First-principles data

With GGA-PBE, we obtain for a (110)-oriented zinc blende SiGe surface (H-terminated 13.9 Å slab) an E_surf with the bulk solid and H2 molecules as reference states of 0.238 J/m2. Calculations on a (0001)-oriented 4H-Ge surface (H-terminated 13.1 Å slab) with PBEsol+D3(BJ)+SOC (remark: doubtful: it includes the strain energy of another functional's geometry) yield an E_surf with the bulk solid and H2 molecules as reference states of 0.468 J/m2.